Compound & Symmetry & System & Functional & Result \\
\hline
KPtVO$_4$ & P4$_2$/mnm & - & r2SCAN+rVV10 & average volume per atom 17.2 Å³ per atom \\
Ca$_5$Si$_2$N$_6$(11$\bar{1}$) surface & C2/m & - & r²SCAN & surface energy σ 0.92 J/m² \\
B2 MgO & - & - & r2SCAN0 & net spin moment 0.00 μ_B/atom \\
Fe4Pd7Ga & Pmmm & interstitial H & r²SCAN & E$_b$ of one added H atom -0.17 eV; change in cell volume induced by one extra hydrogen atom 3.2 Å^3; change in total magnetic moment of the cell on adding one H atom 0.01 μ_B; decrease in total magnetic moment on adding one H atom -0.01 μ_B \\